* Ir$_{2}$Si$_{2}$Sr (I4/mmm): r²SCAN elongation of the equilibrium shape 1, flatness of the equilibrium shape 1.45, share of the equilibrium shape on its main form of face 26.5 %, mean surface energy of the equilibrium shape 1.49 J/m², formation energy of a 5 nm particle -0.747 eV per atom, sphericity of the equilibrium shape 0.94
* M-yttrium tantalate: r²SCAN elongation of the equilibrium shape 1.16, flatness of the equilibrium shape 1.39, share of the equilibrium shape on its main form of face 32 %, mean surface energy of the equilibrium shape 1.11 J/m², formation energy of a 5 nm particle -3.447 eV per atom, sphericity of the equilibrium shape 0.90
* B$_{3}$MnTa (Cmcm): r²SCAN elongation of the equilibrium shape 1.02, flatness of the equilibrium shape 1.04, mean surface energy of the equilibrium shape 2.204 J/m², formation energy of a 5 nm particle -0.464 eV per atom, sphericity of the equilibrium shape 0.90
* In2BiTe (I41/amd): r²SCAN+rVV10 elongation of the equilibrium shape 1, flatness of the equilibrium shape 1.06, mean surface energy of the equilibrium shape 0.461 J/m², formation energy of a 5 nm particle -0.097 eV per atom, sphericity of the equilibrium shape 0.90
* Ta3GeN (Cmcm): r²SCAN+rVV10 elongation of the equilibrium shape 1.4, flatness of the equilibrium shape 1.046, share of the equilibrium shape on its main form of face 63 %, mean surface energy of the equilibrium shape 1.96 J/m², formation energy of a 5 nm particle -0.513 eV per atom, sphericity of the equilibrium shape 0.88
* SrAg2 (Imma): r²SCAN+rVV10 elongation of the equilibrium shape 1.05, flatness of the equilibrium shape 1.15, share of the equilibrium shape on its main form of face 40 %, mean surface energy of the equilibrium shape 0.816 J/m², formation energy of a 5 nm particle -0.101 eV per atom, sphericity of the equilibrium shape 0.94
* chalcopyrite MgSb$_{2}$Sn: r²SCAN+rVV10 elongation of the equilibrium shape 1, flatness of the equilibrium shape 1.02, share of the equilibrium shape on its main form of face 32 %, mean surface energy of the equilibrium shape 0.62 J/m², formation energy of a 5 nm particle -0.026 eV per atom, sphericity of the equilibrium shape 0.97
* Sb8Te9 (R-3m): r²SCAN+D4 elongation of the equilibrium shape 1, flatness of the equilibrium shape 2.58, share of the equilibrium shape on its main form of face 55 %, mean surface energy of the equilibrium shape 0.25 J/m², formation energy of a 5 nm particle -0.034 eV per atom, sphericity of the equilibrium shape 0.78
* Al$_{2}$AsSb (I$\bar{4}$2d): r²SCAN+rVV10 elongation of the equilibrium shape 1.02, flatness of the equilibrium shape 1, share of the equilibrium shape on its main form of face 59 %, mean surface energy of the equilibrium shape 0.87 J/m², formation energy of a 5 nm particle -0.225 eV per atom, sphericity of the equilibrium shape 0.93
* Mg$_{2}$Zn$_{3}$ (Cmce): r²SCAN elongation of the equilibrium shape 1.04, flatness of the equilibrium shape 1.174, share of the equilibrium shape on its main form of face 28 %, mean surface energy of the equilibrium shape 0.90 J/m², formation energy of a 5 nm particle 0.022 eV per atom, sphericity of the equilibrium shape 0.96
* GaHf$_{2}$NZr (Cmcm): r²SCAN elongation of the equilibrium shape 1.06, flatness of the equilibrium shape 1.011, share of the equilibrium shape on its main form of face 38 %, mean surface energy of the equilibrium shape 2.05 J/m², formation energy of a 5 nm particle -0.874 eV per atom, sphericity of the equilibrium shape 0.94
* Ba$_{2}$Ge (Pnma): r²SCAN+rVV10 elongation of the equilibrium shape 1.08, flatness of the equilibrium shape 1.03, share of the equilibrium shape on its main form of face 21 %, mean surface energy of the equilibrium shape 0.62 J/m², formation energy of a 5 nm particle -0.475 eV per atom, sphericity of the equilibrium shape 0.95
* Y6Te2S3 (C2/m): r²SCAN elongation of the equilibrium shape 1.01, flatness of the equilibrium shape 1.01, share of the equilibrium shape on its main form of face 65 %, mean surface energy of the equilibrium shape 0.602 J/m², formation energy of a 5 nm particle -1.607 eV per atom, sphericity of the equilibrium shape 0.81
* Ti4Zn3Ga (Pmmm): r²SCAN elongation of the equilibrium shape 1.1, flatness of the equilibrium shape 1.01, mean surface energy of the equilibrium shape 1.841 J/m², formation energy of a 5 nm particle -0.116 eV per atom, sphericity of the equilibrium shape 0.94
* GeIrTi (Pnma): r²SCAN elongation of the equilibrium shape 1.03, flatness of the equilibrium shape 1.1, share of the equilibrium shape on its main form of face 39 %, mean surface energy of the equilibrium shape 1.71 J/m², formation energy of a 5 nm particle -0.569 eV per atom, sphericity of the equilibrium shape 0.94
* CaHfSb$_{2}$ (R$\bar{3}$m): r²SCAN+rVV10 elongation of the equilibrium shape 1.06, flatness of the equilibrium shape 1, share of the equilibrium shape on its main form of face 99 %, mean surface energy of the equilibrium shape 0.68 J/m², formation energy of a 5 nm particle -0.737 eV per atom, sphericity of the equilibrium shape 0.81
* SbSc$_{4}$Te$_{3}$ (I4/mmm): r²SCAN+rVV10 elongation of the equilibrium shape 1, flatness of the equilibrium shape 1.089, mean surface energy of the equilibrium shape 0.61 J/m², formation energy of a 5 nm particle -1.135 eV per atom, sphericity of the equilibrium shape 0.83
* MgO$_{4}$Os (Cmmm): r²SCAN elongation of the equilibrium shape 1.24, flatness of the equilibrium shape 1.06, share of the equilibrium shape on its main form of face 46 %, mean surface energy of the equilibrium shape 0.996 J/m², formation energy of a 5 nm particle -1.642 eV per atom, sphericity of the equilibrium shape 0.92
* In$_{3}$Se$_{2}$ (R$\bar{3}$m): r²SCAN+rVV10 elongation of the equilibrium shape 1, flatness of the equilibrium shape 1.324, share of the equilibrium shape on its main form of face 35 %, mean surface energy of the equilibrium shape 0.38 J/m², formation energy of a 5 nm particle -0.401 eV per atom, sphericity of the equilibrium shape 0.93
* B$_{4}$Ta$_{3}$Ti (Pmm2): r²SCAN elongation of the equilibrium shape 1.07, flatness of the equilibrium shape 1.04, share of the equilibrium shape on its main form of face 37 %, mean surface energy of the equilibrium shape 3.50 J/m², formation energy of a 5 nm particle -0.602 eV per atom, sphericity of the equilibrium shape 0.95
* CuC3N3H4Br (P-1): r²SCAN+D4 elongation of the equilibrium shape 1.86, flatness of the equilibrium shape 1.467, share of the equilibrium shape on its main form of face 27 %, mean surface energy of the equilibrium shape 0.21 J/m², formation energy of a 5 nm particle -0.045 eV per atom, sphericity of the equilibrium shape 0.79
* SbSc$_{3}$Te$_{2}$ (Immm): r²SCAN+rVV10 elongation of the equilibrium shape 1, flatness of the equilibrium shape 1.016, mean surface energy of the equilibrium shape 0.60 J/m², formation energy of a 5 nm particle -1.130 eV per atom, sphericity of the equilibrium shape 0.82
* Pb3(PO4)2 (C2/c): r²SCAN elongation of the equilibrium shape 1, flatness of the equilibrium shape 1.46, share of the equilibrium shape on its main form of face 35 %, mean surface energy of the equilibrium shape 0.36 J/m², formation energy of a 5 nm particle -2.021 eV per atom, sphericity of the equilibrium shape 0.892
* AlFe$_{14}$V (Cmmm): r²SCAN elongation of the equilibrium shape 1.02, flatness of the equilibrium shape 1.01, mean surface energy of the equilibrium shape 2.519 J/m², formation energy of a 5 nm particle 0.156 eV per atom, sphericity of the equilibrium shape 0.97